Computed values

r²SCAN predicts that Nb3S5Sc (P3m1) has a theoretical density of 5.01 g/cm^3, a formation energy with respect to competing phases of 238 meV per atom, a cohesive energy Ec of 5.52 eV/atom and a density of states at the Fermi level of 0.32 per eV per atom.
r2SCAN+rVV10 predicts that NaCu2S2 (P-3m1) has a theoretical density of 4.28 g/cm^3, a formation energy with respect to competing phases of -15 meV per atom, a cohesive energy Ec of 3.75 eV/atom and a density of states at the Fermi level of 0.64 per eV per atom.